{"formula": "wurtzite AlN", "sg": "P63mc", "case": "Ca on Al's site next to Si on Al's site, charge +1, spin 1/2, about C1 symmetry, nucleus: Si with 4 N at 1.72 to 1.79 Å, part of the defect, 5.26 Å from the atom with the most spin", "xc": "HSE06 hybrid DFT", "remark": "the isotropic part lacks core polarization", "smallest-magnitude principal value of the ²⁹Si hyperfine tensor [MHz]": 0.11, "²⁹Si hyperfine parameter A2 (principal values ordered by magnitude) [MHz]": 0.13, "largest-magnitude principal component of A(²⁹Si) [MHz]": -0.21}
{"formula": "gaseous SiF2BrI", "case": "name: bromodifluoroiodosilane", "xc": "G0W0@ωB97X-D3(BJ)//ωB97X-D3(BJ)", "binding energy of the occupied level numbered 1 from the HOMO, degenerate sets counted once [eV]": 10.7, "binding energy of the occupied level numbered 2 from the HOMO, degenerate sets counted once [eV]": 11.9, "binding energy of the occupied level numbered 3 from the HOMO, degenerate sets counted once [eV]": 11.9, "binding energy of the occupied level numbered 4 from the HOMO, degenerate sets counted once [eV]": 12.8, "binding energy of the occupied level numbered 5 from the HOMO, degenerate sets counted once [eV]": 14.8, "binding energy of the occupied level numbered 6 from the HOMO, degenerate sets counted once [eV]": 16.1}
{"formula": "(100) surface of TiN, initially bare, where 8.4 N per nm² are each replaced by 2 O", "case": "recoil ejection of TiO from the surface, kick along the outward normal to the group TiO as a whole with ligands that it shared with its neighbours, which has 1 Ti-N, 3 Ti-O and 2 O-Ti bonds to the surface and whose Ti lies 2.55 Å below the highest atom, 0.71 nm² cell at 0 K", "xc": "r2SCAN+rVV10 on r2SCAN geometries", "remark": "not checked against measurements", "rigid separation energy of neutral TiO from the surface (no atoms relaxed) [eV]": 12.34}
{"formula": "decomposition of adsorbed CH3C to adsorbed CH3 and adsorbed atomic carbon on Si/Ti-terminated Ti5Si3(0001)", "xc": "rev-vdW-DF2", "remark": "this method missed its lab check; the program warned about an electronic state; the barrier may be far too high, as the top wasn't joined to the reactant; no saddle, as the path falls straight to the products", "Ea along the proposed path (from the adsorbed reactant) [eV]": 0.88}
{"formula": "amorphous oxide with a metal composition of In:Ga:Zn = 4:1:1", "case": "In atom (bonded to 5 O and 1 H; to 6 O without the defect; 1.93 Å from the defect) at an O vacancy holding two H (charge 0; as two H on metals; the missing O was bonded to 3 In and 1 Zn; nearest metals In at 2.2 Å, Zn at 2.2 Å, In at 2.3 Å, In at 2.5 Å and Ga at 3.2 Å)", "xc": "r2SCAN meta-GGA", "remark": "such values missed their lab check, which had only other elements; a learned potential made the glass", "¹¹⁵In quadrupolar coupling constant C_Q [MHz]": 64, "η (EFG)": 0.59}
{"formula": "6-cation-layer free-standing (001) slab of α-PbO2-structured TiO2 (Pbcn)", "case": "indexed on a 4.5 × 5.5 × 4.9 Å cell, 2×1 cell, with 3 H2O taken up on each face per 50 Å² cell", "xc": "LDA on r2SCAN+rVV10 geometries", "remark": "not checked against measurements; sensitive to the arrangement of H", "abs(E_vac(top face) − E_vac(bottom face)) [eV]": 0.00}
{"formula": "a single Y adatom on bare tetragonal W2N(001), of the β-Mo2N type", "xc": "rev-vdW-DF2", "remark": "the same calculation in r2SCAN+rVV10 missed its lab check on barriers; the surface is metastable, as it has a lower form", "minimum activation energy for surface diffusion by hopping [eV]": 0.723}
{"formula": "diamond-cubic Ge", "sg": "Fd-3m, no. 227", "case": "pair made of the vacancy and interstitial F, at the measured lattice, charge -1, spin 1, about Cs symmetry, nucleus: F with 1 Ge at 1.81 Å, part of the defect, 2.73 Å from the atom with the most spin", "xc": "HSE06 hybrid DFT", "remark": "the ground state is unsure; probably depends on the cell's size; in a test radical the isotropic part was over 25% off the all-electron value", "principal value of A(¹⁹F) with the smallest magnitude [MHz]": 31.8, "¹⁹F hyperfine A-tensor eigenvalue with the second-largest absolute value [MHz]": 50.2, "¹⁹F hyperfine A-tensor eigenvalue with the largest absolute value [MHz]": 66.5, "core spin-polarization component of the ¹⁹F isotropic HFCC [MHz]": -15.9}
{"formula": "HfSiO4", "sg": "I4_1/amd, no. 141", "case": "pair made of O-site N and Si on the Hf site, charge 0, spin 1/2, about Cs symmetry, nucleus: Si with 3 O at 1.63 to 1.64 Å and 1 N at 1.78 Å, 1.78 Å from the atom with the most spin", "xc": "HSE06 hybrid DFT", "remark": "the isotropic part lacks core polarization", "Fermi-contact hyperfine coupling a for silicon-29 [MHz]": 33.4, "anisotropic ²⁹Si hyperfine constant b (A∥ = a + 2b) [MHz]": 1.20}
{"formula": "one In adatom at the A step of Cu(111), the step with a square microfacet", "xc": "transition-state theory on PBEsol with r2SCAN+rVV10's prefactor", "remark": "the same calculation in r2SCAN+rVV10 missed its lab check on barriers; the prefactor is assumed, and may be tenfold off", "single-path rate of adatom descent at the step via atomic exchange at 25 °C [s⁻¹]": 110000, "single-path rate of adatom descent at the step via atomic exchange at 100 °C [s⁻¹]": 2.7e+06, "single-path rate of adatom descent at the step via atomic exchange at 250 °C [s⁻¹]": 1e+08, "single-path rate of adatom descent at the step via atomic exchange at 400 °C [s⁻¹]": 7.7e+08}
{"formula": "first transition state in the aqueous cleavage of the Si-O bond of SiF-O at a corner of the cube Si8O12, whose other corners bear H (a cluster model of SiO2) by HF", "case": "3 further explicit waters, etchant at 1 mol/L, associative path; at this point: Si-F forms and 2 H transfers", "xc": "ωB97M-V/SMD//B3LYP-D4", "WBI of the Si–O bond to the leaving group": 0.71, "intrinsic atomic orbital (IAO) charge on the Si center [e]": 1.98, "charge of the departing O atom in the intrinsic atomic orbital basis [e]": -1.01, "bond order (Wiberg) of the nascent Si–F bond": 0.22}
{"formula": "cubic BP", "case": "P-site F, charge -1, 1 unpaired electron, F relaxed off the site", "xc": "HSE06 (partly with r2SCAN force constants) + T-matrix", "remark": "not checked against measurements; leaves out scattering by the defect's spin or reorientation; from a small supercell, whose images affect the defect strongly", "lowest phonon resonance frequency (sharp or broad resonance) in the scattering phase shifts [THz]": 4.6}
{"formula": "C-for-Si substitution in the near-interface region of SiO2 on polar-oriented 4H-SiC", "case": "1.3 Å into the amorphous SiO2 from interface 2, the C face, (000-1), of 4H-SiC against SiO2, at a site bonded to 4 O", "xc": "HSE06 hybrid DFT", "remark": "one site in one model; a metastable level; involves a charge that breaks a bond of the interface's own; this method missed its lab check; includes rebonding", "Franck–Condon level for -1 → 0 above the valence band top of 4H-SiC [eV]": 0.52, "E_rel (q: -1 → 0, after the vertical transition) [eV]": 2.12, "total mass-weighted displacement, 0/-1 [amu^½ Å]": 8.6}
{"formula": "monoclinic HfO2", "case": "pair made of Hf-site Mg and Hf-site Zr, charge -1, spin 1/2, about C1 symmetry, nucleus: O with 2 Hf at 2.16 to 2.23 Å and 1 Mg at 2.17 Å, with the most spin", "xc": "HSE06 hybrid DFT", "remark": "this charge is never the stable one", "smallest-magnitude principal value of the ¹⁷O hyperfine tensor [MHz]": 82.4, "intermediate-magnitude principal value of the ¹⁷O hyperfine tensor [MHz]": 83.0, "¹⁷O principal hyperfine coupling constant (largest in magnitude) [MHz]": -299, "core-polarization contribution to the ¹⁷O isotropic hyperfine coupling constant [MHz]": 108}
{"formula": "reaction SiCH3* → CH3* + Si* on Si-terminated NbSi2(10-12) precovered with 9.8 C per nm²", "case": "1.53 nm² cell", "xc": "RPBE//rev-vdW-DF2", "remark": "the layer has a lower arrangement that the search missed; the surface itself rearranges; counts from the reactant's rearranged layer; the top may be too high, as its layer is in a higher form than the reactant's; the search may have missed a lower arrangement of the layer; may include a further rebuilding of the surface; the layer is metastable", "transition-state energy relative to that on the clean surface, both referenced to the gas phase [eV]": 1.13}
{"formula": "Si-N cleavage reaction in silicon nitride wet etching by aqueous HF2⁻ (model cluster SiF3-NHSiH3)", "case": "6 further explicit waters, etchant at 1 mol/L, an alternative to the lowest path found, associative path", "xc": "ωB97M-V/SMD//B3LYP-D4", "remark": "this method missed its lab check; the vibrations don't confirm a saddle; ωB97M-V's Si-N barriers are far below those from measured etch rates", "activation free energy at 25 °C (largest rise from the reactants or any earlier minimum) [kJ/mol]": 35.5}
{"formula": "the reaction Al(CH3)2Cl* → Al(CH3)2* + Cl* on Al-terminated RuAl(100) precovered with 5.6 Cl per nm²", "case": "1.07 nm² cell", "xc": "rev-vdW-DF2", "remark": "this method missed its lab check on clean surfaces' barriers; the search may have missed a lower arrangement of the layer; only an estimate, as no saddle converged", "ETS − EIS, with the adsorbed reactant as initial state [eV]": 1.08, "transition-state energy relative to that on the clean surface, both referenced to the gas phase [eV]": 0.58}
{"formula": "β-Si3N4(0001) with 6.0 NH2 and 6.0 NH per nm², after 6.0 exchanges per nm² of NH2 for Cl", "case": "one impact of a neutral 50 eV Ar atom, incident along the normal, on a line that passes 0.08 Å from H 0.7 Å above the top and 0.49 Å from N 0.1 Å below the top, slab at 0 K, at the moment of the greatest force on the projectile", "xc": "PBEsol on r2SCAN geometries", "remark": "not checked against measurements; one trajectory, not a mean", "PE vs. resting slab + distant projectile [eV]": 17.19}
{"formula": "gaseous Zr(NHMe)(OMe)3", "case": "name: trimethoxo(methylamido)zirconium", "xc": "G0W0@ωB97X-D3(BJ)//ωB97X-D3(BJ)", "remark": "not checked against measurements", "binding energy of the occupied level numbered 13 from the HOMO, degenerate sets counted once [eV]": 15.3, "binding energy of the occupied level numbered 14 from the HOMO, degenerate sets counted once [eV]": 15.7, "binding energy of the occupied level numbered 15 from the HOMO, degenerate sets counted once [eV]": 21.0, "binding energy of the occupied level numbered 16 from the HOMO, degenerate sets counted once [eV]": 21.6, "binding energy of the occupied level numbered 17 from the HOMO, degenerate sets counted once [eV]": 26.1, "binding energy of the occupied level numbered 18 from the HOMO, degenerate sets counted once [eV]": 29.7}
{"formula": "the reaction Hf(CH3)2* → Hf(CH3)* + CH3* on Si-terminated HfSi(210) (axes b < c < a)", "xc": "RPBE//rev-vdW-DF2", "ETS − EIS, with the adsorbed reactant as initial state [eV]": 1.47}
{"formula": "HfZrO4", "sg": "Pc, no. 7", "case": "pair made of O-site N and Hf-site Ta, polar orthorhombic phase, Hf and Zr in alternate (001) planes, charge -1, spin 1/2, on the O site with 2 Hf and 2 Zr at a mean 2.19 Å, about C1 symmetry, nucleus: Ta with 1 N at 2.03 Å and 6 O at 2.06 to 2.35 Å, part of the defect and with the most spin", "xc": "DD-PBE0 on HSE06 geometries", "remark": "transition-metal guests' couplings missed their lab check; the orbital term is left out, and may be large; the isotropic part lacks core polarization", "tantalum-181 axial hyperfine constant (A∥ − a)/2 [MHz]": -59.4}
{"formula": "Cl penetration into Ti(0001)", "case": "1.9 Cl atoms/nm², from its most stable site up to 2.15 Å deep to that 2.15 to 4.3 Å deep", "xc": "r2SCAN+rVV10 on rescaled rev-vdW-DF2 geometries", "remark": "not checked against measurements; magnetic, but relaxed without spin; a whole plane shifted sideways, so it may depend on the slab's size; not the effective barrier, as the route passes a lower minimum that would trap the atom", "saddle-point energy relative to the initial site, ZPE not included [eV]": 1.41}
{"formula": "amorphous ZrO2", "case": "reaction Zr-O + CH3OH → Zr-OCH3 + H-O of one molecule with one Zr-O bond, at one 2.02 Å bond picked for a low transition state, with the attacked Zr bonded to 6 O, and the leaving O to 3 Zr at angles of 130° and 132° to the bond", "xc": "rev-vdW-DF2 on r2SCAN+rVV10 geometries", "remark": "barely checked against measurements; a learned potential made the glass; other bonds change too; probably about 0.2 eV too low, to judge by coupled cluster on molecules; the search is unsure in glasses with a metal; the attacked bond doesn't fully break", "saddle-point energy (isolated molecule + pristine glass taken as zero) [eV]": 1.24, "E_act with respect to the molecule's most favorable state next to the bond [eV]": 0.74}
{"formula": "alpha-GaN", "case": "pair made of Ga-site B and Ga-site Fe, in its lowest form at each charge", "xc": "r2SCAN meta-GGA", "remark": "not checked against measurements", "acceptor ionization energy (0/-1) [eV]": 2.30, "pressure dependence of the (0/-1) level above EV, d(ET − EV)/dP [meV/GPa]": 14, "d[EC − ε(0/-1)]/dP [meV/GPa]": 22}
{"formula": "surface decomposition of CH2N* to HCN* + H* on the Al termination of Ni2Al3(10-11)", "xc": "harmonic transition-state theory on optB88-vdW//rev-vdW-DF2", "remark": "the same calculation in rev-vdW-DF2 missed its lab check on barriers", "log10 of the forward rate constant in s⁻¹ at 200 °C": 1.6, "log10 of the forward rate constant in s⁻¹ at 300 °C": 3.6, "log10 of the forward rate constant in s⁻¹ at 400 °C": 5.1, "log10 of the reverse reaction rate per site in s⁻¹ at unit coverages and 300 °C": 3.1}
{"formula": "amorphous Ta2O5 with 4.7 OH per nm²", "case": "surface O atom (bonded to H and Ta, and to Ti of the adsorbate; donating an H bond to O; 1.2 Å below the adsorbate-free surface's top heavy atom) beside the adsorbed product of the step O-H* + TiCl4 → O-TiCl3* + HCl, coverage 0.79 per nm²", "xc": "r2SCAN+rVV10", "remark": "one small patch, and a learned potential made the glass; the surface is metastable, as it has a lower form; the product may have lower forms", "O–H bond length [Å]": 0.98, "O–Ta bond length [Å]": 2.07, "length of the O-Ti bond to the adsorbed species [Å]": 2.01, "H···O hydrogen-bond length (as donor) [Å]": 1.96}
{"formula": "low-density a-InGaZnO4 (ρ = 5.24 g/cm³)", "case": "Ga atom (neighbours O at 1.82, 1.83 and 1.85 Å; H at 1.59 Å; nearest metal Zn at 2.86 Å; 1.59 Å from the defect) at an O vacancy with one H 2.5 Å away (charge -1; as H on metal; the missing O was bonded to 1 In and 2 Zn; the metals nearest to the vacant site are Zn at 1.2 Å, In at 1.9 Å, Zn at 2.8 Å, Ga at 3.1 Å and Ga at 3.4 Å)", "xc": "HSE06 on r2SCAN geometries", "remark": "such values missed their lab check; a learned potential made the glass; metals trap two of the electrons, and in HSE06 such forms are almost never as stable as charge +1", "⁷¹Ga C_Q [MHz]": 5.0, "η (EFG)": 0.18}
{"formula": "one Ta adatom at the A step of Hf(0001), the step with a square microfacet", "xc": "DFT (PBEsol)", "remark": "the same calculation in r2SCAN+rVV10 missed its lab check on metal adatoms; functionals disagree on its spin", "ΔE_ads at the bottom of the step, from the free atom (negative for exothermic adsorption) [eV]": -7.564}
{"formula": "cubic Sc2O3", "case": "O vacancy defect, net spin 1 μB at charge +1 and 0 μB at charge 0", "xc": "r2SCAN meta-GGA", "remark": "this method missed its lab check", "charge-state transition level (+1/0) referenced to the VBM [eV]": 3.48, "donor ionization energy (+1/0) [eV]": 0.96}
{"formula": "CH3CH(CH3)OH* → CH3C(CH3)OH* + H* on Mo(110) precovered with 10.7 O/nm²", "case": "1.12 nm² cell", "xc": "optB88-vdW//rev-vdW-DF2", "remark": "the same calculation in rev-vdW-DF2 missed its lab check on clean surfaces' barriers; the layer has a lower arrangement that the search missed", "ETS − EIS, with the adsorbed reactant as initial state [eV]": 1.49, "transition-state energy relative to that on the clean surface, both referenced to the gas phase [eV]": 0.16}
{"formula": "surface step CH2CHCH2* → CH2CHCH* + H* on the Ni termination of δ-Ni2Si(100) (cell axes b < a < c) covered beforehand with 5.7 SiCl per nm²", "case": "1.05 nm² cell", "xc": "optB88-vdW//rev-vdW-DF2", "remark": "not checked against measurements; the layer rearranges into a higher form than its reference, and a lower one may exist", "surface reaction energy ΔE, each adsorbate in its own cell [eV]": 0.50}
{"formula": "amorphous Ga-Zn oxide (Ga:Zn = 1:1)", "case": "Zn atom (bonded to 3 O; to 5 O without the defect; 2.79 Å from the defect) at an O vacancy holding two H (charge +2; as one H on metal and a hydroxyl; the missing O was bonded to 2 Ga and 1 Zn; nearest metals Ga at 1.8 Å, Zn at 2.2 Å, Ga at 2.9 Å, Zn at 3.1 Å and Ga at 3.2 Å)", "xc": "r2SCAN meta-GGA", "remark": "such values missed their lab check; a learned potential made the glass", "zinc-67 quadrupolar coupling C_Q [MHz]": 54.2, "η (EFG)": 0.25}